Relaxed structures from a DFT study of W on Si's site at the 90° Shockley partial in Si (Fd-3m)

They can include metastable forms and reference structures, such as a clean host or a free molecule. Learned potentials proposed many of the starting structures, and made any amorphous part.

The defect in the dipole's cell (Si575W, charge +2), relaxed in r2SCAN:
576
Lattice="18.8602 -18.9094 0.0129 21.0645 18.9094 -0.0214 0 0 15.3992" pbc="T T T"
Si 19.627 -16.146 0.015
Si 21.821 -15.348 0.017
Si 21.726 -12.989 0.01
Si 17.274 -12.206 0.006
Si 23.914 -12.164 0.01
Si 17.254 -9.84 0.005
Si 23.889 -9.821 0.007
Si 19.482 -9.053 0.006
Si 19.522 -6.69 0.007
Si 26.111 -6.709 0.001
Si 28.322 -5.964 0.031
Si 8.261 -5.883 0.003
Si 15.067 -5.904 0.001
Si 21.752 -5.897 0.005
Si 28.351 -3.629 0.026
Si 34.808 -3.641 0.017
Si 15.17 -3.536 0.002
Si 21.87 -3.537 0.006
Si 3.681 -2.753 0.018
Si 17.445 -2.762 0.004
Si 24.108 -2.743 -0.001
Si 17.743 -0.411 0.013
Si 1.08 0.4 0.034
Si 19.98 0.396 -0.003
Si 20.257 2.748 0.004
Si 7.334 2.79 0
Si 13.742 2.89 0.016
Si 22.502 3.548 0.001
Si 15.951 3.597 0.007
Si 16.015 5.933 0.012
Si 22.614 5.908 0
Si 18.224 6.706 0.002
Si 24.855 6.687 -0.002
Si 11.637 9.061 -0.007
Si 18.249 9.053 0.009
Si 24.89 9.055 -0.003
Si 13.851 9.802 0.036
Si 20.456 9.849 -0.002
Si 27.124 9.838 0.004
Si 20.424 12.207 -0.001
Si 27.103 12.212 -0.004
Si 16.03 12.934 0.001
Si 22.632 12.999 -0.006
Si 22.533 15.36 -0.005
Si 18.105 16.141 -0.004
Si 3.344 -0.395 0.082
Si 7.629 0.428 0.071
Si 13.841 12.136 0.084
Si 30.577 -2.984 0.196
Si 13.35 0.608 0.263
Si 31.316 -0.622 0.617
Si 11.135 0.613 1.254
Si 11.722 -3.43 1.802
Si 33.415 -0.578 1.763
Si 10.573 2.863 1.759
Si 16.293 -16.145 1.926
Si 18.503 -15.346 1.935
Si 18.406 -12.987 1.93
Si 25.017 -12.956 1.921
Si 13.883 -12.263 1.924
Si 20.617 -12.199 1.932
Si 13.885 -9.869 1.919
Si 20.589 -9.84 1.93
Si 27.184 -9.816 1.908
Si 9.428 -9.05 1.926
Si 16.126 -9.067 1.932
Si 29.405 -9.094 1.93
Si 22.799 -9.042 1.933
Si 29.404 -6.772 1.944
Si 16.166 -6.689 1.936
Si 22.832 -6.689 1.933
Si 9.436 -6.643 1.92
Si 18.414 -5.91 1.933
Si 25.047 -5.91 1.929
Si 11.687 -5.831 1.862
Si 25.145 -3.557 1.933
Si 4.834 -3.529 1.946
Si 18.527 -3.545 1.939
Si 20.78 -2.751 1.929
Si 14.059 -2.707 1.906
Si 21.044 -0.396 1.922
Si 27.637 -0.437 1.89
Si 23.306 0.398 1.882
Si 37.71 0.407 1.927
Si 30.383 2.585 1.947
Si 16.966 2.748 1.935
Si 23.606 2.75 1.919
Si 4.068 2.764 1.932
Si 32.717 3.366 1.907
Si 19.189 3.541 1.931
Si 25.889 3.51 1.919
Si 6.224 3.609 1.904
Si 12.708 3.725 1.92
Si 32.708 5.785 1.9
Si 19.296 5.899 1.928
Si 25.977 5.881 1.915
Si 12.729 6.033 1.931
Si 28.247 6.611 1.922
Si 14.947 6.727 1.937
Si 21.517 6.698 1.924
Si 8.339 6.769 1.862
Si 28.266 9.018 1.916
Si 21.556 9.06 1.925
Si 17.154 9.84 1.934
Si 23.779 9.851 1.92
Si 17.122 12.184 1.939
Si 23.757 12.217 1.92
Si 19.313 12.991 1.925
Si 25.98 13.015 1.919
Si 19.207 15.345 1.922
Si 21.397 16.149 1.918
Si 21.081 18.509 1.934
Si 31.594 -5.989 2.024
Si 33.782 -2.876 1.961
Si 27.364 -2.791 1.962
Si 7.061 -2.705 1.952
Si 14.531 -0.378 2.01
Si 4.477 0.417 1.999
Si 16.75 0.393 1.962
Si 14.956 9.054 1.957
Si 6.789 -0.34 2.105
Si 31.607 -3.652 2.16
Si 29.874 0.245 2.276
Si 11.234 -0.346 3.461
Si 9.465 3.682 3.694
Si 15.055 -13.007 3.848
Si 10.543 -9.877 3.848
Si 26.087 -9.068 3.841
Si 12.772 -9.037 3.836
Si 12.792 -6.636 3.818
Si 8.312 -3.39 3.849
Si 10.662 -2.652 3.75
Si 24.313 -0.4 3.827
Si 36.592 -0.409 3.817
Si 26.537 0.365 3.783
Si 34.297 0.356 3.751
Si 33.978 2.714 3.82
Si 13.68 2.778 3.826
Si 22.512 3.545 3.843
Si 36.202 3.537 3.828
Si 22.625 5.91 3.844
Si 9.444 6.007 3.765
Si 31.601 6.626 3.832
Si 24.868 6.695 3.835
Si 24.908 9.07 3.839
Si 20.445 9.839 3.848
Si 27.15 9.861 3.831
Si 20.417 12.198 3.848
Si 27.148 12.255 3.834
Si 22.624 12.991 3.842
Si 22.52 15.35 3.839
Si 19.63 -16.141 3.863
Si 21.823 -15.342 3.866
Si 21.723 -12.988 3.858
Si 17.279 -12.212 3.855
Si 23.919 -12.194 3.855
Si 17.257 -9.846 3.853
Si 23.885 -9.848 3.855
Si 19.482 -9.06 3.855
Si 19.521 -6.697 3.856
Si 26.092 -6.739 3.854
Si 28.309 -6.035 3.863
Si 15.055 -5.875 3.859
Si 21.745 -5.903 3.856
Si 8.325 -5.805 3.854
Si 28.337 -3.729 3.875
Si 34.828 -3.618 3.908
Si 15.132 -3.497 3.867
Si 21.857 -3.545 3.855
Si 3.658 -2.758 3.859
Si 24.084 -2.755 3.854
Si 17.428 -2.748 3.865
Si 3.334 -0.399 3.872
Si 17.727 -0.398 3.925
Si 1.103 0.41 3.853
Si 13.432 0.42 3.902
Si 19.995 0.394 3.88
Si 20.267 2.749 3.855
Si 26.983 2.697 3.858
Si 7.289 2.893 3.856
Si 29.328 3.385 3.912
Si 15.898 3.541 3.854
Si 29.355 5.798 3.872
Si 15.993 5.892 3.858
Si 18.205 6.681 3.85
Si 11.639 6.77 3.853
Si 18.24 9.033 3.852
Si 11.636 9.09 3.863
Si 13.853 9.819 3.879
Si 13.841 12.147 3.914
Si 16.027 12.951 3.873
Si 18.118 16.15 3.853
Si 30.468 -2.867 4.082
Si 7.699 0.604 4.121
Si 29.927 -0.611 4.548
Si 9.904 0.604 5.12
Si 27.711 -0.599 5.545
Si 10.441 2.849 5.626
Si 11.713 -3.437 5.735
Si 37.714 0.403 5.728
Si 8.352 6.749 5.715
Si 16.29 -16.15 5.783
Si 18.501 -15.354 5.79
Si 18.403 -12.992 5.785
Si 25.015 -12.942 5.795
Si 13.932 -12.207 5.773
Si 20.615 -12.206 5.785
Si 13.91 -9.83 5.762
Si 20.583 -9.847 5.784
Si 27.19 -9.826 5.762
Si 22.792 -9.057 5.779
Si 29.398 -9.063 5.796
Si 9.428 -9.046 5.772
Si 16.146 -9.048 5.776
Si 16.181 -6.68 5.775
Si 22.819 -6.707 5.783
Si 29.399 -6.74 5.81
Si 9.435 -6.646 5.775
Si 18.426 -5.906 5.78
Si 25.03 -5.936 5.779
Si 11.683 -5.834 5.756
Si 25.102 -3.598 5.787
Si 4.815 -3.543 5.775
Si 18.54 -3.545 5.781
Si 27.312 -2.883 5.78
Si 33.71 -2.791 5.803
Si 7.03 -2.707 5.767
Si 14.022 -2.7 5.816
Si 20.791 -2.75 5.783
Si 21.081 -0.398 5.794
Si 33.415 -0.429 5.76
Si 4.317 0.411 5.825
Si 16.593 0.398 5.849
Si 23.323 0.405 5.778
Si 16.951 2.741 5.782
Si 30.627 2.675 5.848
Si 4.068 2.776 5.781
Si 23.6 2.758 5.772
Si 19.181 3.535 5.774
Si 25.871 3.532 5.761
Si 32.85 3.51 5.772
Si 6.23 3.63 5.799
Si 12.654 3.579 5.753
Si 12.698 5.925 5.763
Si 19.293 5.897 5.775
Si 25.969 5.9 5.763
Si 32.774 5.883 5.759
Si 14.914 6.683 5.778
Si 21.516 6.692 5.767
Si 28.225 6.668 5.762
Si 14.941 9.021 5.791
Si 21.554 9.055 5.77
Si 28.256 9.055 5.759
Si 17.148 9.807 5.777
Si 23.777 9.844 5.762
Si 17.131 12.149 5.778
Si 23.75 12.21 5.764
Si 19.314 12.987 5.772
Si 25.972 13.004 5.755
Si 19.227 15.346 5.773
Si 21.415 16.151 5.769
Si 21.112 18.515 5.755
Si 31.605 -5.996 5.852
Si 6.526 -0.373 5.884
Si 14.27 -0.339 5.947
Si 31.583 -3.67 5.954
Si 31.227 0.372 6.222
Si 9.813 -0.375 7.307
Si 10.413 -2.682 7.592
Si 26.804 0.353 7.57
Si 34.514 0.371 7.644
Si 9.461 3.673 7.586
Si 9.435 5.997 7.642
Si 19.629 -16.146 7.719
Si 21.823 -15.346 7.719
Si 15.061 -12.994 7.706
Si 21.729 -12.986 7.712
Si 17.283 -12.201 7.711
Si 23.917 -12.158 7.711
Si 10.547 -9.856 7.702
Si 17.258 -9.833 7.708
Si 23.896 -9.814 7.709
Si 12.783 -9.049 7.688
Si 19.485 -9.05 7.709
Si 26.105 -9.031 7.687
Si 12.816 -6.665 7.669
Si 19.523 -6.686 7.711
Si 26.131 -6.689 7.705
Si 8.262 -5.881 7.699
Si 15.072 -5.896 7.702
Si 21.752 -5.895 7.71
Si 28.343 -5.919 7.727
Si 28.4 -3.572 7.744
Si 34.831 -3.64 7.685
Si 8.187 -3.508 7.693
Si 15.174 -3.53 7.704
Si 21.868 -3.533 7.714
Si 3.681 -2.755 7.72
Si 17.449 -2.758 7.706
Si 24.105 -2.741 7.71
Si 17.752 -0.408 7.716
Si 24.479 -0.397 7.653
Si 36.725 -0.409 7.676
Si 1.085 0.401 7.739
Si 19.995 0.395 7.701
Si 20.257 2.748 7.701
Si 27.019 2.717 7.652
Si 34.001 2.708 7.707
Si 7.333 2.791 7.7
Si 13.741 2.889 7.714
Si 22.5 3.547 7.692
Si 29.317 3.476 7.678
Si 36.214 3.549 7.699
Si 15.951 3.595 7.702
Si 16.016 5.93 7.703
Si 22.612 5.909 7.694
Si 29.35 5.864 7.679
Si 11.641 6.739 7.683
Si 18.224 6.705 7.701
Si 24.851 6.691 7.685
Si 31.603 6.655 7.68
Si 11.64 9.062 7.693
Si 18.25 9.053 7.707
Si 24.889 9.059 7.689
Si 13.857 9.798 7.716
Si 20.457 9.85 7.697
Si 27.119 9.853 7.678
Si 13.848 12.125 7.736
Si 20.424 12.208 7.699
Si 27.1 12.222 7.682
Si 16.034 12.933 7.69
Si 22.634 12.999 7.694
Si 22.532 15.359 7.7
Si 18.121 16.136 7.694
Si 3.348 -0.395 7.785
Si 7.629 0.428 7.772
Si 30.609 -2.834 7.925
Si 13.35 0.606 7.962
Si 31.131 -0.574 8.457
Si 11.135 0.611 8.953
Si 33.345 -0.621 9.405
Si 11.723 -3.424 9.503
Si 10.573 2.861 9.457
Si 16.304 -16.149 9.642
Si 18.511 -15.346 9.644
Si 18.409 -12.986 9.636
Si 25.017 -12.956 9.622
Si 13.888 -12.25 9.628
Si 20.62 -12.196 9.635
Si 13.89 -9.858 9.622
Si 20.594 -9.836 9.632
Si 27.183 -9.816 9.608
Si 16.129 -9.061 9.634
Si 29.4 -9.091 9.629
Si 9.428 -9.032 9.628
Si 22.804 -9.034 9.634
Si 29.401 -6.768 9.636
Si 16.17 -6.683 9.638
Si 22.842 -6.68 9.635
Si 9.437 -6.63 9.621
Si 18.418 -5.905 9.637
Si 25.058 -5.89 9.629
Si 11.689 -5.822 9.563
Si 4.834 -3.532 9.646
Si 18.531 -3.539 9.643
Si 25.165 -3.536 9.64
Si 33.772 -2.91 9.623
Si 14.06 -2.703 9.607
Si 20.784 -2.746 9.635
Si 21.072 -0.394 9.624
Si 27.656 -0.388 9.628
Si 23.351 0.399 9.581
Si 37.701 0.4 9.63
Si 4.07 2.763 9.633
Si 16.966 2.752 9.634
Si 23.609 2.755 9.605
Si 32.713 3.4 9.611
Si 19.19 3.542 9.629
Si 25.885 3.519 9.585
Si 6.224 3.609 9.604
Si 12.708 3.722 9.618
Si 32.713 5.814 9.604
Si 19.296 5.899 9.627
Si 25.972 5.896 9.599
Si 12.731 6.029 9.628
Si 14.951 6.717 9.629
Si 21.518 6.698 9.621
Si 28.217 6.701 9.591
Si 8.338 6.769 9.562
Si 14.961 9.041 9.636
Si 21.556 9.06 9.624
Si 28.25 9.079 9.599
Si 17.155 9.841 9.631
Si 23.779 9.851 9.617
Si 17.12 12.187 9.634
Si 23.756 12.216 9.62
Si 19.312 12.989 9.626
Si 25.981 13.011 9.617
Si 19.197 15.342 9.633
Si 21.39 16.145 9.625
Si 21.076 18.505 9.634
Si 31.612 -6.071 9.689
Si 7.061 -2.706 9.653
Si 27.381 -2.745 9.661
Si 14.533 -0.375 9.709
Si 4.48 0.416 9.702
Si 16.751 0.396 9.661
Si 30.349 2.731 9.662
Si 31.633 -3.763 9.8
Si 6.791 -0.341 9.806
Si 29.82 0.451 10.124
Si 11.234 -0.344 11.161
Si 34.233 0.301 11.425
Si 9.465 3.677 11.393
Si 15.041 -13.022 11.549
Si 12.772 -9.029 11.538
Si 26.102 -9.04 11.538
Si 12.794 -6.63 11.519
Si 28.34 -5.955 11.548
Si 10.662 -2.651 11.451
Si 24.347 -0.385 11.548
Si 36.558 -0.419 11.509
Si 26.581 0.403 11.531
Si 33.946 2.675 11.517
Si 13.682 2.779 11.526
Si 26.96 2.758 11.54
Si 22.515 3.546 11.536
Si 36.177 3.518 11.531
Si 29.235 3.61 11.544
Si 22.624 5.911 11.541
Si 9.442 6.001 11.463
Si 29.312 5.951 11.537
Si 31.593 6.649 11.531
Si 24.867 6.696 11.531
Si 11.638 6.761 11.55
Si 24.907 9.071 11.538
Si 20.446 9.838 11.55
Si 27.146 9.871 11.54
Si 27.146 12.26 11.54
Si 22.623 12.987 11.544
Si 22.517 15.346 11.544
Si 19.639 -16.14 11.567
Si 21.83 -15.337 11.568
Si 21.73 -12.981 11.559
Si 17.269 -12.22 11.557
Si 23.926 -12.181 11.555
Si 10.546 -9.861 11.55
Si 17.253 -9.851 11.555
Si 23.899 -9.83 11.554
Si 19.481 -9.06 11.556
Si 19.525 -6.696 11.557
Si 26.125 -6.699 11.55
Si 15.055 -5.871 11.56
Si 21.751 -5.896 11.557
Si 8.324 -5.802 11.557
Si 28.436 -3.618 11.559
Si 34.779 -3.618 11.6
Si 15.132 -3.494 11.568
Si 21.869 -3.538 11.558
Si 8.313 -3.388 11.551
Si 3.658 -2.764 11.562
Si 17.426 -2.745 11.566
Si 24.099 -2.738 11.558
Si 3.333 -0.404 11.571
Si 17.729 -0.395 11.622
Si 1.102 0.41 11.551
Si 13.432 0.421 11.601
Si 20 0.396 11.573
Si 20.269 2.75 11.552
Si 7.289 2.89 11.555
Si 15.9 3.545 11.555
Si 15.993 5.897 11.559
Si 18.207 6.682 11.551
Si 18.239 9.034 11.552
Si 11.632 9.08 11.555
Si 13.864 9.768 11.57
Si 13.864 12.083 11.571
Si 20.415 12.196 11.55
Si 16.024 12.949 11.572
Si 18.083 16.141 11.562
Si 30.613 -2.798 11.682
Si 7.7 0.601 11.821
Si 30.045 0.36 12.581
Si 9.905 0.603 12.821
Si 10.442 2.848 13.327
Si 11.712 -3.437 13.436
Si 27.814 -0.45 13.351
Si 37.7 0.4 13.412
Si 30.384 2.628 13.351
Si 32.714 3.376 13.44
Si 8.347 6.738 13.411
Si 21.102 18.514 13.448
Si 16.284 -16.152 13.477
Si 18.497 -15.353 13.487
Si 18.404 -12.991 13.483
Si 25.011 -12.947 13.493
Si 13.884 -12.257 13.468
Si 20.617 -12.2 13.484
Si 13.887 -9.865 13.459
Si 20.591 -9.839 13.482
Si 27.178 -9.84 13.457
Si 16.128 -9.069 13.475
Si 29.385 -9.089 13.488
Si 9.425 -9.046 13.478
Si 22.803 -9.039 13.477
Si 29.35 -6.768 13.494
Si 16.172 -6.695 13.474
Si 22.843 -6.683 13.48
Si 9.434 -6.646 13.478
Si 31.592 -6.188 13.524
Si 18.419 -5.913 13.478
Si 25.06 -5.893 13.473
Si 11.681 -5.834 13.457
Si 18.536 -3.551 13.479
Si 4.818 -3.547 13.479
Si 25.17 -3.54 13.477
Si 20.787 -2.751 13.48
Si 27.4 -2.779 13.462
Si 33.675 -2.818 13.537
Si 7.031 -2.707 13.468
Si 14.021 -2.699 13.516
Si 33.383 -0.45 13.487
Si 21.07 -0.398 13.491
Si 4.316 0.409 13.522
Si 16.591 0.401 13.545
Si 23.306 0.41 13.476
Si 16.953 2.744 13.483
Si 4.069 2.773 13.481
Si 23.59 2.763 13.473
Si 19.185 3.536 13.473
Si 25.855 3.546 13.465
Si 6.23 3.627 13.498
Si 12.655 3.579 13.453
Si 32.714 5.793 13.45
Si 12.699 5.924 13.463
Si 19.294 5.897 13.476
Si 25.961 5.91 13.468
Si 14.915 6.682 13.486
Si 21.519 6.69 13.468
Si 28.214 6.685 13.488
Si 14.941 9.021 13.505
Si 21.555 9.053 13.472
Si 28.25 9.065 13.478
Si 17.147 9.81 13.479
Si 23.779 9.84 13.466
Si 17.124 12.153 13.481
Si 23.751 12.206 13.466
Si 19.309 12.987 13.475
Si 25.973 12.998 13.464
Si 19.211 15.346 13.475
Si 21.403 16.15 13.469
Si 31.617 -3.908 13.638
Si 6.525 -0.374 13.583
Si 14.268 -0.338 13.646
W 31.238 -1.478 13.697
Si 9.813 -0.376 15.008
Si 10.412 -2.683 15.293
Si 26.726 0.367 15.297
Si 9.461 3.673 15.286
Si 9.434 5.996 15.341
Si 15.049 -13.005 15.397
Si 10.54 -9.883 15.399
Si 12.774 -9.066 15.386
Si 26.096 -9.047 15.384
Si 12.811 -6.677 15.367
Si 8.187 -3.51 15.395
Si 24.431 -0.397 15.362
Si 36.734 -0.405 15.371
Si 34.526 0.366 15.353
Si 26.975 2.716 15.372
Si 33.966 2.687 15.376
Si 29.292 3.371 15.36
Si 36.183 3.541 15.379
Si 29.35 5.788 15.378
Si 31.588 6.616 15.376
Si 11.641 6.737 15.382
